α-Al2O3 (R-3c), defect pair of Si on the Al site and a vacancy on the O sublattice, charge 0, spin 1/2, about C1 symmetry, nucleus: Al with 5 O at 1.87 to 2.05 Å, 3.11 Å from the atom with the most spin / PBEsol on HSE06 geometries (remark: this charge is never the stable one) / ²⁷Al quadrupolar coupling constant 4.67 MHz / Voronoi spin population of the atom 0.198 electrons
2H-AlN, As on the Al site, charge -3, spin 1/2, about C1 symmetry, nucleus: Al with 4 N at 1.86 to 1.90 Å, 4.8 Å from the atom with the most spin / HSE06 (remark: this charge is never the stable one) / ²⁷Al quadrupolar coupling constant -2.81 MHz / quadrupole asymmetry parameter 0.68 / Voronoi spin population of the atom 0.008 electrons / integrated s spin density inside the atomic PAW sphere 0.002 electrons / atomic p spin population ρ_p (PAW sphere) 0.003 electrons / integrated d spin density inside the atomic PAW sphere 0.001 electrons